## Ba3Ag2P4 in C2/m
optB88-vdW results
remark: doubtful
density of states within about 0.2 eV of the Fermi level: 0.342 states/eV per atom

## CaAu₅Si₂ in Immm, +1% uniaxial strain parallel to [010]
DFT (LDA) results
density of states within about 0.2 eV of the Fermi level: 0.319 states/eV per atom
energy relative to the unstrained cell: 0.906 meV/atom
uniaxial stress, positive in tension: 1.602 GPa

## Ba₃LaAu₄ in P4/mmm
DFT-PBEsol results
density of states within about 0.2 eV of the Fermi level: 0.825 states/eV per atom

## Ta₄FeCu₃ in Pmmm
WC results
density of states within about 0.2 eV of the Fermi level: 0.688 states/eV per atom
spin polarisation near the Fermi level: 32.07 %
largest spin moment on one atom: 1.202 μB

## SnAu2SbBi2 in Cm
DFT (r2SCAN) results
density of states within about 0.2 eV of the Fermi level: 0.306 states/eV per atom

## La₂YBiTe₂ in Imm2, +2.4% uniaxial strain parallel to [001]
hybrid DFT (HSE06) results
density of states within about 0.2 eV of the Fermi level: 0.437 states/eV per atom
energy relative to the unstrained cell: 3.119 meV/atom
uniaxial stress, positive in tension: 1.255 GPa

## L10 VRh
PBEsol+SOC results
density of states within about 0.2 eV of the Fermi level: 1.080 states/eV per atom

## TaNi₃ in P6₃/mmc
SG4 results
density of states within about 0.2 eV of the Fermi level: 0.509 states/eV per atom